Computed values

| crystal | system | theory | remark | result |
|---|---|---|---|---|
| an O vacancy in amorphous In-Ga-Zn oxide (In:Ga:Zn = 1:3:2) | mean over sites, Fermi level at the conduction band minimum, against ½O2 | HISS | a learned potential made the glass; not checked against measurements | formation energy (charge +2) 5.35 eV; formation energy (charge 0) 4.07 eV |
| NH* on Ru(0001) at a NH precoverage of 9.8 nm⁻² | supercell area of 1.02 nm² | r2SCAN+rVV10//rev-vdW-DF2 | the same calculation in rev-vdW-DF2 missed its lab check on clean surfaces | formation energy (against NH3(g) and H2(g)) 0.22 eV; change in adsorption energy from the clean surface (positive if weaker) 1.07 eV |
| CHNH2/Pt(111) adsorption system | - | rev-vdW-DF2 | this method missed its lab check | formation energy (against CH4(g), NH3(g) and H2(g)) 0.48 eV |
| O-site F in amorphous In-Ga mixed oxide ([In]:[Ga] = 1:1) | O site with nearest neighbors before doping at 1.89, 1.92, 2.20 Å (Ga) and 2.16 Å (In), EC − EF = 0, energies referred to ½F2 and ½O2 | HSE06 (relaxed in HSE06) | a learned potential made the glass; not checked against measurements; one site in one model | formation energy (charge +1) -0.84 eV |